Simulation summary

Task: estimate the ωB97X-D3(BJ) result for gaseous P(OH)(OiPr)2⁺ (doublet, cation of: hydroxydiisopropoxyphosphine).
Answer: Hirshfeld atomic charge of P 0.57 e, Hirshfeld partial charge of the OH fragment 0.07 e, Hirshfeld charge on each isopropoxo ligand 0.18 e, Hirshfeld spin on P 0.58, Hirshfeld spin population of the OH ligand 0.12 and Hirshfeld spin population on each isopropoxo ligand 0.15

Task: estimate the transition-state theory with Eckart tunneling on ωB97M-V//ωB97X-D3(BJ) result for NiCl2 + Si2Cl6 → Ni(SiCl3)Cl + SiCl4 (silylation, gas phase) (remark: not checked against measurements; needs a change of spin, so may be far slower).
Answer: base-10 logarithm of the bimolecular rate constant in cm³ molecule⁻¹ s⁻¹ for the triplet path at 100 °C in the high-pressure limit -25.0, base-10 logarithm of the bimolecular rate constant in cm³ molecule⁻¹ s⁻¹ for the triplet path at 200 °C in the high-pressure limit -22.7, base-10 logarithm of the bimolecular rate constant in cm³ molecule⁻¹ s⁻¹ for the triplet path at 300 °C in the high-pressure limit -21.1 and base-10 logarithm of the bimolecular rate constant in cm³ molecule⁻¹ s⁻¹ for the triplet path at 400 °C in the high-pressure limit -20.0

Task: estimate the r²SCAN result for interstitial O2 in a-InGaZnO with In:Ga:Zn = 4:2:3 (at a site beside a void where it rests at charge 0 as a triplet O2 molecule, with O bonded to Zn at 2.32 Å, Zn at 2.37 Å, and O bonded to Zn at 2.23 Å, Fermi level at the conduction band minimum, against O2 gas) (remark: a learned potential made the glass; not checked against measurements, and a related check on crystals missed; without dispersion; one site in one model; in a larger cell the conduction band may take its electrons).
Answer: formation energy at charge -2 0.32 eV

Task: estimate the r2SCAN+rVV10 result for the band of the symmetric C-H stretch of CH3 bonded to Al (one mode per cell) at the reacting site after the step AlMe3 → AlMe2* + Me* on uncovered (0001) face of ruthenium (1.0 nm² surface cell) (remark: not checked against measurements; the product may have lower forms).
Answer: infrared band strength per cell for out-of-plane polarisation 6.2 km/mol